r2SCAN+U run on FeGdO₃ (P6₃cm, No. 185) (remark: the magnetic order is undecided) finished: magnetization M = 0.0 μ_B/atom [lab value: FeGdO3 (orthoferrite, Pnma): saturation moment per atom 0.0098 μB (in a saturating field, weak ferromagnetic moment of canted antiferromagnet)]
DFT-r2SCAN run on AuBaSbTe₃ (P2₁/c, No. 14) finished: enthalpy of formation = -0.7 eV atom⁻¹
r2SCAN+U run on CrPO₄ (Cmmm, No. 65), temperature: 300, grain: 20 finished: four-phonon contribution to the total scattering rate of heat-carrying phonons at 300 K (BTE, r2SCAN+U) = 4.5 %, r2SCAN+U BTE phonon MFP at 50% thermal conductivity accumulation at 300 K = 62.8 nm
r2SCAN with the gap of HSE06, with independent particles run on α-SnO finished: optical constant k of the film at 248 nm = 1.68, index of refraction of the film at 248 nm = 2.58
DFT-r2SCAN run on Ir2ZnSn2 (P-4c2) finished: magnetization M = 0.0 μ_B/atom
Boltzmann equation in r2SCAN+rVV10 run on B1 AlN finished: proportion of κ_L due to wave-like phonon tunnelling at 300 K (Boltzmann equation, r2SCAN) = 0.75 %, κ_L,max/κ_L,min at 300 K (r2SCAN, BTE) = 1.00, smallest eigenvalue of the κ_L tensor at 300 K (r2SCAN-BTE) = 79.38 W/m·K, mean fractional phonon linewidth at T = 300 K from r²SCAN Boltzmann transport calculations = 0.76 %, mean κ_lat at T = 300 K obtained by solving the phonon Boltzmann equation with r2SCAN force constants = 79.38 W/m·K, average lattice thermal conductivity at 300 K for a grain size of 20 nm (r2SCAN+rVV10) = 23.3 W/m·K [lab value: AlN (P63mc): thermal conductivity 170 W/(m K) (packaging material)]
linear response in PBEsol run on Nb₂B₂C (R3̄m, No. 166) finished: dimensionless e-ph coupling constant = 0.73
DFT-HSE06 run on NbAgSe₃ (Pnma, No. 62) finished: computed smallest direct gap = 0.31 eV